Simulation summary

- orthorhombic ErGa2Pd (112) (Cmcm): r2SCAN surface formation energy 1.36 J m⁻²
- orthorhombic Na4Se4Si (Pnma): r2SCAN E_form -1.14 eV/atom
- triclinic Ag8Hg3Se16Sn4W (010) (P1): r2SCAN+rVV10 (remark: perhaps lowered by a distortion) surface formation energy 0.32 J m⁻²
- trigonal O6SrTeZr (P312): r2SCAN electron polaron level below the CBM 1.92 eV, electron self-trapping energy 0.47 eV, Zr-centered electron polaron level depth 0.00 eV